Calculations on trigonal AlGeKO₄ in P31c with DFT-PBEsol (remark: doubtful) yield a hole effective mass (harmonic mean over directions) of 2.199 m_e. With optB88-vdW, we obtain for trigonal ordered CuIn₀.₂₅Ga₀.₇₅O₂ in P3̄m1 (under biaxial strain of +2% in the (101̄0) plane) (remark: doubtful) a hole effective mass (harmonic mean over directions) of 2.775 m_e. With DFT-r2SCAN, we obtain for orthorhombic Ag₂F₅Li₃ in Immm a hole effective mass (harmonic mean over directions) of 2.323 m_e. With PBEsol+U, we obtain for monoclinic Nb₂O₁₀TaV in Pm (-1% [010] uniaxial strain) (remark: doubtful: the differences between the cells may be largely numerical noise or rounding) a hole effective mass (harmonic mean over directions) of 2.683 m_e. Calculations on orthorhombic B₆InN₇ in Fmm2 with GFN1-xTB (tight binding) (remark: doubtful) yield a hole effective mass (harmonic mean over directions) of 1.873 m_e. Calculations on tetragonal HfO₈PbSi₂ in I4̄m2 with DFT-PBEsol yield a hole effective mass (harmonic mean over directions) of 2.332 m_e. Calculations on orthorhombic ordered GaP₀.₂₅As₀.₅Sb₀.₂₅ in Pmm2 with DFT-PBEsol (remark: doubtful: the gap is so narrow that the bands may be inverted) yield a hole effective mass (harmonic mean over directions) of 0.064 m_e. Calculations on MgZnTe2 in Cm with DFT-PBEsol yield a hole effective mass (harmonic mean over directions) of 0.311 m_e. Calculations on trigonal ordered Ga₀.₅Al₀.₅P in P3m1 (+0.8% [0001] uniaxial strain) with DFT-PBE yield a hole effective mass (harmonic mean over directions) of 0.310 m_e. With DFT-PBE, we obtain for Pb2SnTiO6 in R3m (remark: doubtful) a hole effective mass (harmonic mean over directions) of 1.727 m_e. With DFT-r2SCAN, we obtain for Hf2ZrTiO8 in I-42m (+1% uniaxial strain along [110]) a hole effective mass (harmonic mean over directions) of 1.663 m_e, a strain energy E_s of -0.254 meV atom⁻¹ and a uniaxial stress σ (positive in tension) of -0.673 GPa. Calculations on CdI2-type magnesium diiodide in P3̄m1 (under biaxial strain of +2% in the (0001) plane) with PBE+D3(BJ) yield a hole effective mass (harmonic mean over directions) of 0.605 m_e, a strain energy E_s of 4.632 meV atom⁻¹ and a mean in-plane stress (negative in compression) of 1.091 GPa. With vdW-DF-cx, we obtain for rhombohedral Pb₄S₅Sb₂Te₂ in R3̄m (remark: doubtful: the gap is so narrow that the bands may be inverted) a hole effective mass (harmonic mean over directions) of 0.101 m_e. With DFT-PBE, we obtain for tetragonal ordered In₀.₂₅Ga₀.₂₅Al₀.₅Sb in P4̄2m (remark: doubtful: the gap is so narrow that the bands may be inverted) a hole effective mass (harmonic mean over directions) of 0.056 m_e. Calculations on BaCaZr2O6 in I-42m (on the lattice of SrCaZr2O6) with DFT-PBEsol yield a hole effective mass (harmonic mean over directions) of 1.245 m_e. With DFT-PBEsol, we obtain for an ultrathin sheet of Hf₂S₆Sn a hole effective mass (harmonic mean over directions) of 0.393 m_e. Calculations on monoclinic InN₆Sc₄Y in Cm (-1.5% [010] uniaxial strain) with DFT-r2SCAN yield a hole effective mass (harmonic mean over directions) of 0.415 m_e, a strain energy E_s of 2.854 meV atom⁻¹ and a uniaxial stress σ (positive in tension) of -4.902 GPa. With DFT-r2SCAN, we obtain for Al6PAs3Sb2 in P3m1 a hole effective mass (harmonic mean over directions) of 0.286 m_e. Calculations on rhombohedral indium(III) fluoride (InF₃) in R3̄c with AM05 (remark: doubtful) yield a hole effective mass (harmonic mean over directions) of 3.031 m_e. Calculations on SnWO5 in Pmc21 (+1% uniaxial strain along [001]) with r2SCAN+SOC yield a hole effective mass (harmonic mean over directions) of 4.899 m_e, a strain energy E_s of 0.168 meV atom⁻¹ and a uniaxial stress σ (positive in tension) of 0.351 GPa. With DFT-PBE, we obtain for cubic Hf₃O₈Sn in Pm3̄m a hole effective mass (harmonic mean over directions) of 1.335 m_e. Calculations on cubic ordered Mg₀.₅Cd₀.₅Ga₂O₄ in F4̄3m (+2% [110] uniaxial strain) with DFT-PBEsol (remark: doubtful) yield a hole effective mass (harmonic mean over directions) of 1.042 m_e. Calculations on tetragonal ordered SrZr₀.₅Ti₀.₅O₃ in P4mm with DFT (LDA) (remark: doubtful) yield a hole effective mass (harmonic mean over directions) of 1.462 m_e. Experimentally, unstrained MnO (NaCl type, rhombohedrally distorted, R-3m) has an ordered moment of 4.7 μB (for Mn). With SCAN, we obtain for MnO in R-3m (-2% uniaxial strain along [11-20]) a hole effective mass (harmonic mean over directions) of 0.834 m_e and a maximum local spin moment of 4.431 μB.